HCN adsorbed on Ni/Si-terminated NiSi(010) (axes b < a < c)
functional: rev-vdW-DF2
remark: this method missed its lab check on binding energies
harmonic free energy of adsorption at 10 Pa (200 °C): -0.52 eV
harmonic free energy of adsorption at 10 Pa (300 °C): -0.27 eV
harmonic free energy of adsorption at 10 Pa (400 °C): -0.02 eV

surface reaction of acac ligands with adsorbed NH3 to adsorbed Hacac and NH2 on Ru(10-15), Hacac: acetylacetone (enol), acac: acetylacetonate
functional: rev-vdW-DF2
remark: this method missed its lab check
activation barrier from the separately adsorbed reactants: 0.91 eV

α-cristobalite SiO2(101) slab with single (Q3) silanols at a coverage of 4.9 nm⁻², N atom (in CH5AlN; bonded to 2 H and Al; accepting an H bond from O) of the adsorbed product of the step O-AlMe2* + NH3 → O-AlMe(NH2)* + CH4 (earlier: AlMe3 monomer binds at O-H and loses Me as CH4), adsorbate coverage of 0.61 per nm²
functional: HSE06 ΔSCF on r²SCAN+rVV10 geometries
remark: not checked against measurements; the product may have lower forms
core-level N 1s binding-energy shift (relative to N bonded to 3 H in gaseous NH3): -1.55 eV

Al(CH3)3_ads + MoO2Cl2_ads → Al(CH3)3Cl_ads + MoO2Cl_ads over Mo(111)
functional: r²SCAN+rVV10//rev-vdW-DF2
remark: this method puts whole depositions too far uphill
reaction energy (each species adsorbed separately): 1.13 eV

Ca2Ni12As7 in P-6
functional: r2SCAN
lattice constant a: 9.330 Å
lattice constant c: 3.796 Å

Si-I, H_i–V_Si complex, charge 0, spin 1/2, about Cs symmetry, nucleus: Si with 3 Si at 2.34 Å, with the most spin
functional: HSE06
net spin on the atom (in its Voronoi cell): 0.520 electrons
net s spin on the atom (in its PAW sphere): 0.036 electrons
net p spin on the atom (in its PAW sphere): 0.184 electrons
net d spin on the atom (in its PAW sphere): -0.002 electrons

hydrogenated amorphous silicon carbonitride (a-SiCN:H, 39 at.% H, Si36N22C28H54 cell), reaction Si-N + HBr → Si-Br + H-N of one molecule with one Si-N bond, at one 1.76 Å bond picked for a low transition state, with the attacked Si bonded to 1 H, 1 N and 2 C, and the leaving N to 3 Si at angles of 112° and 128° to the bond, before the molecule comes
functional: r²SCAN+rVV10
remark: the glass is a bond-switching model
Bader charge of the attacked Si: 2.83 e
Bader charge of the leaving N: -2.32 e

gaseous AsF3⁺, doublet, cation of: arsenic trifluoride
functional: ωB97X-D3(BJ)
harmonic wavenumber (mode 1 of 6 in ascending order): 242 cm-1
harmonic wavenumber (mode 2 of 6 in ascending order): 244 cm-1
harmonic wavenumber (mode 3 of 6 in ascending order): 296 cm-1
harmonic wavenumber (mode 4 of 6 in ascending order): 791 cm-1
harmonic wavenumber (mode 5 of 6 in ascending order): 833 cm-1
harmonic wavenumber (mode 6 of 6 in ascending order): 834 cm-1

H⁻ + BH⁺ ion-pair channel of gas-phase BH2 under electron impact
functional: r²SCAN-D4//ωB97X-D3(BJ)
remark: not checked against measurements
thermochemical threshold energy at 0 K: 12.61 eV

amorphous oxide with a metal composition of In:Ga:Zn = 5:1:6, metal atom (of those within 4 Å) whose 1s level changes most at interstitial H (charge +1)
functional: LAK on r²SCAN geometries
remark: such values missed their lab check; a learned potential made the glass; some sites include a lasting rearrangement of the glass
size of the quadrupole coupling C_Q of ⁶⁷Zn (mean over 8 sites where that is Zn): 22.5 MHz
size of the quadrupole coupling C_Q of ⁶⁷Zn (lowest of 8 sites where that is Zn): 13.5 MHz
size of the quadrupole coupling C_Q of ⁶⁷Zn (highest of 8 sites where that is Zn): 31.7 MHz
scatter (1σ) of the size of the quadrupole coupling C_Q of ⁶⁷Zn (over 8 sites where that is Zn): 6.5 MHz

LuCd2 in P6/mmm, (0001)-oriented single crystal, current direction [11-20], completely diffuse boundary scattering at the surfaces
functional: PBEsol + a Boltzmann size-effect model
remark: not checked against measurements; its bulk resistivity comes from a calculation that missed its lab check; the phonons aren't converged; the lattice has imaginary phonons at 295 K in one or more functionals
thin-film resistivity at 295 K (5 nm thick): 27.6 μΩ cm
thin-film resistivity at 295 K (10 nm thick): 22.7 μΩ cm
thin-film resistivity at 295 K (20 nm thick): 20.1 μΩ cm

wurtzite Al0.67Sc0.33N doped with 16.7% Ga on the cation sites, (0001) layer, -3% biaxial strain, one quasi-random Al24Sc16Ga8N48 structure, lowest polarization-inversion path found with no constraint on the path, 48 formula units
functional: r²SCAN+rVV10
remark: not checked against measurements
switching barrier: 80.2 meV per formula unit

a-InGaZnO4 model prepared by cooling at 270 K/ps, O atom (bonded to 3 In; 2.48 Å from the defect) at an O vacancy holding two H (charge +2; as one H on metal and a hydroxyl; the missing O was bonded to 2 In and 1 Ga; nearest metals Ga at 1.8 Å, In at 2.4 Å, Zn at 2.9 Å, In at 3.0 Å and In at 3.7 Å)
functional: r2SCAN
remark: not checked against measurements; a learned potential made the glass; without the cell's charged background, about 0.2 eV higher per unit of positive charge; with the core hole its sign may differ
initial-state O 1s binding-energy shift (relative to its element's mean in the defect-free film): 0.26 eV
initial-state O 1s binding-energy shift (relative to the same atom without the defect): 0.28 eV

the gas-phase abstraction Si(OCH3)4 + H → Si(OCH2)(OCH3)3 + H2
functional: PW6B95-D3(BJ)//ωB97X-D3(BJ)
remark: the same calculation in ωB97M-V missed its lab check on activation energies
activation enthalpy at 298 K (from separated reactants, doublet path): 17.4 kJ/mol

the reaction cyclo[CCCH2CH2CHCHCH2CH]* + O* → cyclo[CCCH2CH2CCHCH2CH]* + OH* on Rh(211)
functional: harmonic transition-state theory on RPBE//rev-vdW-DF2
log10 of the forward rate constant in s⁻¹ (200 °C, per site at unit coverages): -5.2
log10 of the forward rate constant in s⁻¹ (300 °C, per site at unit coverages): -2.0
log10 of the forward rate constant in s⁻¹ (400 °C, per site at unit coverages): 0.3
log10 of the backward rate constant in s⁻¹ (300 °C, per site at unit coverages): 0.3

the reaction RuF5* + AlH2* → RuF4* + AlH2F* on Al-terminated RuAl(100)
functional: harmonic transition-state theory on RPBE//rev-vdW-DF2
log10 of the forward rate constant in s⁻¹ (200 °C, per site at unit coverages): 4.0
log10 of the forward rate constant in s⁻¹ (300 °C, per site at unit coverages): 5.7
log10 of the forward rate constant in s⁻¹ (400 °C, per site at unit coverages): 6.8
log10 of the backward rate constant in s⁻¹ (300 °C, per site at unit coverages): -11.6

the gas-phase reaction Ru(acac)3 + HF → RuF(acac)2 + Hacac, acac: acetylacetonato
functional: transition-state theory on ωB97M(2)//PBE0-D3(BJ)
remark: not checked against measurements; the saddle lies below the separated products; the barrier from the reactants' complex may be much higher
log10 of the rate per molecule in s⁻¹ under 100 Pa of the co-reactant (200 °C): -6.8
log10 of the rate per molecule in s⁻¹ under 100 Pa of the co-reactant (300 °C): -5.1
log10 of the rate per molecule in s⁻¹ under 100 Pa of the co-reactant (400 °C): -4.0

In,Ta-codoped polar orthorhombic ZrO2 (Pca2₁) with 12.5% In and 12.5% Ta on the cation sites, zero pressure, one Zr24In4Ta4O64 SQS
functional: LDA
remark: not checked against measurements
Hill bulk modulus: 209 GPa
Hill shear modulus: 103 GPa

SiCl3 on Si-terminated C54-TiSi2(111)
functional: optB88-vdW//rev-vdW-DF2
remark: the same calculation in rev-vdW-DF2 missed its lab check
formation energy (against HCl(g), SiH4(g) and H2(g)): -3.35 eV

hexagonal La2O3 in P-3m1, interstitial H, charge 0, spin 1/2, about D3d symmetry, nucleus: La with 7 O at 2.37 to 2.74 Å and 1 H at 2.74 Å, 2.74 Å from the atom with the most spin, mean of 6 alike
functional: PBEsol on HSE06 geometries
remark: this charge is never the stable one
net spin on the atom (in its Voronoi cell): -0.001 electrons

Br–Hf pair (neutral atoms, isolated), lowest of the calculated electronic states
functional: scalar-relativistic r²SCAN
highest occupied orbital energy (0.8 Å apart): -3.60 eV
highest occupied orbital energy (0.9 Å apart): -3.87 eV
highest occupied orbital energy (1 Å apart): -3.96 eV
highest occupied orbital energy (1.1 Å apart): -3.89 eV
highest occupied orbital energy (1.2 Å apart): -3.97 eV
highest occupied orbital energy (1.3 Å apart): -3.99 eV

4H-SiC, P_i, 4H, q = +1, without phonon-carrier scattering, n_def = 1×10²⁰ cm⁻³
functional: PBEsol (partly with r²SCAN force constants) + T-matrix and Boltzmann transport
remark: the same calculation in r2SCAN missed its lab check on dopants that give free carriers; the defect's scattering is probably a little low; from a small supercell, whose images affect the defect strongly
lattice thermal conductivity at 300 K (perpendicular to c): 151 W/(m K)
lattice thermal conductivity at 300 K (along c): 135 W/(m K)

gas-phase reaction Rh(MeCp)(chd) → Rh(chd) + MeCp, chd: 1,3-cyclohexadiene
functional: ωB97M-V//PBE0-D3(BJ)
remark: not checked against measurements; unsure, as CCSD(T) disagrees; a structure keeps a stray imaginary mode
bond dissociation enthalpy at 298 K: 429.2 kJ/mol
Gibbs energy of reaction at 298 K and 1 bar: 363 kJ/mol
Gibbs energy of reaction at 500 K and 1 bar: 317 kJ/mol
Gibbs energy of reaction at 700 K and 1 bar: 273 kJ/mol

4H-SiC(0001) with an overlayer of Al2O3, O atom (bonded to 1 C at 1.46 Å and 2 Al at 1.88 to 1.90 Å; 0.4 Å into the amorphous Al2O3 from the interface at the C face (000-1) of 4H-SiC) in a stack
functional: r²SCAN ΔSCF on HSE06 geometries
remark: atoms' shifts narrowly missed their lab check; one small model of the interface
core-level O 1s binding-energy shift (relative to the mean line inside the amorphous Al2O3): 0.10 eV